## HI on the Mo/Si-terminated (110) surface of tetragonal MoSi2
detailed balance with unit sticking on optB88-vdW//rev-vdW-DF2 results
remark: the same calculation in rev-vdW-DF2 missed its lab check on binding energies
log10 of the desorption rate constant in s⁻¹ (200 °C): 6.8
log10 of the desorption rate constant in s⁻¹ (300 °C): 8.1
log10 of the desorption rate constant in s⁻¹ (400 °C): 9.0

## amorphous In-Ga-Zn oxide (In:Ga:Zn = 1:1:2), O atom (bonded to 1 In and 2 Zn; 2.71 Å from the defect) at an O vacancy (charge +2; the missing O was bonded to 1 Ga and 3 Zn; nearest metals Zn at 1.7 Å, Zn at 2.4 Å, Ga at 2.4 Å, Zn at 3.0 Å and Ga at 3.3 Å)
HSE06 on r2SCAN geometries results
remark: such values missed their lab check; a learned potential made the glass; includes a lasting rearrangement of the glass
quadrupole coupling C_Q of ¹⁷O: 3.96 MHz